{"compound": "MgSc₄Ir₂", "space_group": "R3̄m", "method": "MACE-MPA-0 (machine-learned potential)", "cell volume per atom [Å^3/atom]": 19.8}
{"compound": "Si₂H₂Cl₄", "space_group": "P2₁/c", "method": "r²SCAN+rVV10", "cell volume per atom [Å^3/atom]": 22.6}
{"compound": "Cs₂MnF₂Br₄", "space_group": "I4/mmm", "method": "DD-RSH-CAM", "calculated E_gap [eV]": 1.33}
{"compound": "ReCl6", "space_group": "P-31m", "method": "r²SCAN", "magnetic moment [μ_B/atom]": 0.14}
{"compound": "Fe₄PtNi", "space_group": "P6/mmm", "system": "(0001) biaxial strain, ε∥ = +2%, ε⊥ = 0", "method": "GGA-PBEsol", "mean distance to the closest neighbouring atom [Å]": 2.395, "shortest Pt–neighbor distance in the first coordination shell [Å]": 2.462, "longest center-to-vertex distance in the Pt coordination polyhedron [Å]": 2.677}
{"compound": "RbBaCl₃", "space_group": "R3̄", "system": "at the lattice parameters of RbPbCl₃", "method": "GGA-PBEsol", "orientationally averaged effective hole mass (harmonic average) [m0]": 3.470}
{"compound": "RhNi3Cu4", "space_group": "I4/mmm", "system": "at 20 GPa", "method": "HSE", "N(E) within ~0.2 eV of EF [states/eV per atom]": 0.357, "near-EF spin polarization [%]": -39.28, "largest local magnetic moment (spin contribution) [μ_B]": 0.873}
{"compound": "NiAgAu₂In₂", "space_group": "P3m1", "method": "WC", "cell volume per atom [Å^3/atom]": 17.5}
{"compound": "BiSbTe₃", "space_group": "R3m", "method": "r²SCAN+D3(BJ)", "cell volume per atom [Å^3/atom]": 33.9}
{"compound": "Al₆Si₅", "space_group": "R3̄c", "system": "at 20 gigapascals", "method": "SCAN", "average electron effective mass [m0]": 0.21}
{"compound": "CrRu2Rh6", "space_group": "C2/m", "method": "HSE", "calculated E_gap [eV]": 0.00}
{"compound": "Pt₂Ni₂AgRu₃", "space_group": "I4mm", "method": "MS0", "N(E) within ~0.2 eV of EF [states/eV per atom]": 1.359}
{"compound": "CuCo5", "space_group": "Cmmm", "system": "+2.25% biaxial strain in the (100) plane, other dimensions held", "method": "GGA-PBEsol", "magnetic moment [μ_B/atom]": 1.37}
{"compound": "CdB₂O₄", "space_group": "I4/m", "method": "GW (G0W0 from r²SCAN)", "calculated lowest direct band-gap energy E_dir [eV]": 5.931}
{"compound": "MnAuZn₆", "space_group": "P4/mmm", "system": "FM state", "method": "GGA-PBEsol", "N(E) within ~0.4 eV of EF [states/eV per atom]": 0.352, "near-EF spin polarization [%]": -21.35, "largest local magnetic moment (spin contribution) [μ_B]": 2.800}
{"compound": "CTe2", "space_group": "Pbcn", "system": "-1.2% biaxial strain in the (001) plane", "method": "HSE06+D3", "cell volume per atom [Å^3/atom]": 38.1}